DFT results

We ran r2SCAN+rVV10 on a nickel dopant on a zinc site in hexagonal ZnTe in P6<sub>3</sub>mc, no. 186 (1 out of 18) and found that its net spin moment of the cell is 2 μB and its largest spin moment on one atom is 1.193 μB.
When the (010) surface of InGa<sub>4</sub>NAs<sub>4</sub> in Cm, no. 8 (t<sub>film</sub> = 7.8 Å) is calculated with vdW-DF3-opt1, the calculated band gap is 1.0 eV.
When Y<sub>2</sub>Sc<sub>8</sub>AlGaN<sub>12</sub> in Cm, no. 8 is calculated with HSE06, the mean distance from Ga to its 6 nearest neighbours is 2.187 Å and the mean distance from Al to its 6 nearest neighbours is 2.148 Å.
When a neutral vacancy on the zinc sublattice in Y-Au-Zn compound Y<sub>4</sub>Au<sub>3</sub>Zn in P4/mmm, no. 123 (32 atoms per supercell) is calculated with r2SCAN, the density of states within about 0.4 eV of the Fermi level is 0.624 states/eV per atom.
We ran r2SCAN on Zr3NbAl12 in P4mm and found that its density of states within about 0.4 eV of the Fermi level is 0.288 states/eV per atom.
When a neutral vacancy on the tin sublattice (5-fold site) in Ba-Ag-In-Sn compound Ba<sub>2</sub>Ag<sub>4</sub>InSn<sub>3</sub> in P-4m2, no. 115 (vs. pure elements, 30 atoms/cell) is calculated with HSE06 (remark: doubtful: it includes the strain energy of another functional's geometry), the defect formation energy is 1.4 eV.
When the (100) surface of CaZrP (calcium zirconium phosphide) in P4/nmm, no. 129 (t<sub>film</sub> = 10.2 Å) is calculated with rVV10 (remark: doubtful: it includes the strain energy of another functional's geometry), the surface energy is 1.3 J/m2.
We ran PBEsol on the (110) surface of ScTiCu4Al2 in I41/amd (4.3 Å film) and found that its density of states within about 0.2 eV of the Fermi level is 0.832 states/eV per atom.
We ran MEAM (force field) on the (10-10) surface of Co-Pd compound Co<sub>4</sub>Pd in P-3m1, no. 164 (t<sub>film</sub> = 8.8 Å) and found that its surface energy is 1.9 J/m2.
We ran HSE06 on a neutral platinum-on-silver antisite defect in Pt-Ag-Cu-Al compound PtAgCuAl<sub>3</sub> in Pmm2, no. 25 (24 atoms per supercell) and found that its density of states within about 0.4 eV of the Fermi level is 0.340 states/eV per atom.
We ran r2SCAN on a lead dopant on an iron site (site 2 of 2) in RbKFe<sub>2</sub>Se<sub>4</sub> (rubidium potassium iron selenide) in C2, no. 5 (1 out of 8) and found that its net spin moment of the cell is 4 μB and its largest spin moment on one atom is 3.483 μB.
When the (110) surface of TaIrGe (tantalum iridium germanide) in F-43m, no. 216 (t<sub>film</sub> = 10.5 Å) is calculated with r2SCAN, the work function is 4.5 eV.
When the Cr-Mo-Fe compound Cr<sub>3</sub>MoFe<sub>2</sub> in Amm2, no. 38 is calculated with r2SCAN (remark: doubtful), the net moment is 0.9 μB/atom.
We ran GAM on the Fe-Pt-Ni compound Fe<sub>5</sub>Pt<sub>4</sub>Ni<sub>7</sub> in Pmmm, no. 47 and found that its density of states within about 0.4 eV of the Fermi level is 0.799 states/eV per atom, its spin polarisation near the Fermi level is -62.48 % and its largest spin moment on one atom is 3.184 μB.
We ran rVV10 on the (100) surface of Hf-Ta-Nb compound HfTaNb in I4mm, no. 107 (t<sub>film</sub> = 8.4 Å) (remark: doubtful: it includes the strain energy of another functional's geometry) and found that its surface energy is 2.3 J/m2.
We ran r2SCAN on a hydrogen dopant on a nitrogen site (next to 2 Mg and 4 Zr) in MgZr<sub>4</sub>N<sub>5</sub> (magnesium zirconium nitride) in I4/m, no. 87 (1 out of 15) and found that its substitution energy is 3.8 eV.